{"compound": "monoclinic HfO2", "space_group": "P21/c", "system": "H_i-N_i, total magnetization (μB): 0 for q = +2, 1 for q = +1, metastable minimum for q = +2", "method": "r²SCAN", "remark": "a lower electronic state was found; one charge is never the lowest (negative U); from an extrapolated curve; such values missed their lab check", "Franck–Condon relaxation energy in charge state +1 after a vertical transition from charge state +2 [eV]": 4.36}
{"compound": "Si-I", "system": "Ga_Si-C_i, total magnetization (μB): 1 for q = 0, 0 for q = -1, metastable minimum for q = -1", "method": "HISS", "remark": "such values missed their lab check", "Franck–Condon relaxation energy in charge state 0 after a vertical transition from charge state -1 [eV]": 0.11, "HR factor, q = 0, starting at the q = -1 geometry": 2.9, "effective phonon energy ħΩ in charge state 0, along the 0/-1 configuration coordinate [meV]": 36, "Franck–Condon relaxation energy in charge state -1 after a vertical transition from charge state 0 [eV]": 0.11, "HR factor, q = -1, starting at the q = 0 geometry": 2.8, "effective phonon energy ħΩ in charge state -1, along the 0/-1 configuration coordinate [meV]": 38}